DFT results

At the transition-state theory on rev-vdW-DF2//r2SCAN+rVV10 level, the reaction C6H18NSi2* → CH2* + C5H16NSi2* at a full inhibitor layer of hexamethyldisilazane (bound by SiMe3(NHSiMe3) → Si2C6H18N* + ½ H2; 1.9 per nm²) on bare Ru(0001) surface (slab cell with a surface area of 1.57 nm²) (remark: r2SCAN+rVV10 missed its lab check on layers' densities and losses; faster ways of decomposing weren't searched; the product can fall back, so it assumes a further step that takes 1 s; the products may lie far above their lowest places; with estimated vibrations) shows a log10 of the net rate per site in s⁻¹, ignoring competing reactions (150 °C) of 4.8, a log10 of the net rate per site in s⁻¹, ignoring competing reactions (250 °C) of 3.8, a log10 of the net rate per site in s⁻¹, ignoring competing reactions (350 °C) of 3.1 and a log10 of the net rate per site in s⁻¹, ignoring competing reactions (450 °C) of 2.6.

According to transition-state theory on r2SCAN+rVV10, the reaction HfCpCl3 → Hf(C5H5)Cl2* + Cl* (HfCpCl3 = trichloro(cyclopentadienyl)hafnium) on bare Co(0001) surface (0.84 nm² supercell, gas pressure 10 Pa) (remark: this method missed its lab check on sticking probabilities; the product can fall back, so it assumes a further step that takes 1 s) has a log10 of the net rate per site in s⁻¹, ignoring competing reactions (150 °C) of 2.1, a log10 of the net rate per site in s⁻¹, ignoring competing reactions (250 °C) of 1.8, a log10 of the net rate per site in s⁻¹, ignoring competing reactions (350 °C) of 1.5 and a log10 of the net rate per site in s⁻¹, ignoring competing reactions (450 °C) of 1.2.

At the transition-state theory on rev-vdW-DF2//r2SCAN+rVV10 level, the reaction AlMe2(OiPr) → AlC4H10O* + CH3* (AlMe2(OiPr) = isopropoxodimethylaluminium) at a full inhibitor layer of butanethiol (bound by BuSH → C4H9S* + ½ H2; 6.1 per nm²) on bare W(110) surface (1.48 nm² supercell, gas pressure 10 Pa) (remark: not checked against measurements; from a constrained structure, not a true saddle; the final products' energy is unknown; the inhibitors move aside, over an unknown barrier; the top may be a constrained point on the way into the layer; with estimated vibrations) shows a log10 of the net rate per site in s⁻¹, ignoring competing reactions (150 °C) of -42.7, a log10 of the net rate per site in s⁻¹, ignoring competing reactions (250 °C) of -35.1 and a log10 of the net rate per site in s⁻¹, ignoring competing reactions (350 °C) of -29.9.

According to transition-state theory on optB88-vdW//r2SCAN+rVV10, the reaction Ru(tmm)(CO)3 → Ru(CO)3* + tmm* (Ru(tmm)(CO)3 = tricarbonyl(trimethylenemethane)ruthenium) at a full inhibitor layer of butanoic acid (bound by nPrCOOH → C4H7O2* + ½ H2; 6.1 per nm²) on bare Cu(111) (1.48 nm² cell, gas at 10 Pa) (remark: not checked against measurements; a surface atom is drawn up, over an unknown barrier; from a constrained structure, not a true saddle; its electronic state is in doubt; the final products' energy is unknown; the inhibitors move aside, over an unknown barrier; with estimated vibrations) has a log10 of the net rate per site in s⁻¹, ignoring competing reactions (150 °C) of -34.8, a log10 of the net rate per site in s⁻¹, ignoring competing reactions (250 °C) of -28.2 and a log10 of the net rate per site in s⁻¹, ignoring competing reactions (350 °C) of -23.7.

At the transition-state theory on rev-vdW-DF2//r2SCAN+rVV10 level, the reaction MoCl5 → MoCl4* + Cl* at a full inhibitor layer of acetone (bound by acetone → C3H5O* + ½ H2; 3.4 per nm²), less one molecule per cell, on pristine TiN(100) (1.78 nm² supercell, gas pressure 10 Pa) (remark: not checked against measurements; from a constrained structure, not a true saddle; the product can fall back, so it assumes a further step that takes 1 s; with estimated vibrations) shows a log10 of the net rate per site in s⁻¹, ignoring competing reactions (250 °C) of -5.9, a log10 of the net rate per site in s⁻¹, ignoring competing reactions (400 °C) of -4.4 and a log10 of the net rate per site in s⁻¹, ignoring competing reactions (550 °C) of -3.5.

According to transition-state theory on HSE06-D3(BJ)//r2SCAN+rVV10, the reaction O-H* + Ru(EtCp)2 → O-Ru(EtCp)* + EtCpH (Ru(EtCp)2 = bis(ethylcyclopentadienyl)ruthenium) at a full inhibitor layer of bis(dimethylamino)dimethylsilane (bound by SiMe2(NMe2)2 + H* → SiC4H12N* + C2H7N; 2.1 per nm²), less one molecule per cell, on non-crystalline SiO2 with 4.1 surface OH groups per square nanometer (1.45 nm² supercell, gas pressure 10 Pa) (remark: not checked against measurements; one patch of a glass that a learned potential made; the reference layer relaxed to a lower form; the slab has a lower form; with estimated vibrations) has a log10 of the net rate per site in s⁻¹, ignoring competing reactions (150 °C) of -21.3, a log10 of the net rate per site in s⁻¹, ignoring competing reactions (250 °C) of -17.8 and a log10 of the net rate per site in s⁻¹, ignoring competing reactions (350 °C) of -15.4.

At the transition-state theory on rev-vdW-DF2//r2SCAN+rVV10 level, the reaction MoF6 → MoF5* + F* at a full inhibitor layer of butanal (bound by butanal → C4H7O* + ½ H2; 5.9 per nm²) on bare Mo(110) surface (1.54 nm² supercell, gas pressure 10 Pa) (remark: not checked against measurements; each molecule is taken to wait as the bound ion; from a constrained structure, not a true saddle; the adsorbed precursor is ionized, so this holds only at about one per cell; the inhibitors move aside, over an unknown barrier; the product can fall back, so it assumes a further step that takes 1 s; the top may be a constrained point on the way into the layer; with estimated vibrations) shows a log10 of the net rate per site in s⁻¹, ignoring competing reactions (250 °C) of -7.8, a log10 of the net rate per site in s⁻¹, ignoring competing reactions (400 °C) of -8.4 and a log10 of the net rate per site in s⁻¹, ignoring competing reactions (550 °C) of -9.1.

At the transition-state theory on r2SCAN+rVV10 level, the reaction Hf(NMe2)4 → HfC8H24N4(H)* (in which the surface's O-H bond parts, with what it took from the surface in brackets; Hf(NMe2)4 = tetrakis(dimethylamido)hafnium) at a full inhibitor layer of p-toluidine (bound by toluidine + OH* → C7H8N* + H2O; 4.2 per nm²), less one molecule per cell, on amorphous HfO2 with 6.7 OH per nm² (1.19 nm² cell, gas at 10 Pa) (remark: not checked against measurements; one patch of a glass that a learned potential made; the product can fall back, so it assumes a further step that takes 1 s; with estimated vibrations) shows a log10 of the net rate per site in s⁻¹, ignoring competing reactions (150 °C) of -12.7, a log10 of the net rate per site in s⁻¹, ignoring competing reactions (250 °C) of -14.2 and a log10 of the net rate per site in s⁻¹, ignoring competing reactions (350 °C) of -15.3.